Computed values

- orthorhombic NiPt3Ga in Cmcm, orthorhombic: r2SCAN elastic stiffness constant C11 301 GPa, elastic stiffness constant C12 191 GPa, elastic stiffness constant C13 195 GPa, elastic stiffness constant C22 283 GPa, elastic stiffness constant C23 195 GPa, elastic stiffness constant C33 303 GPa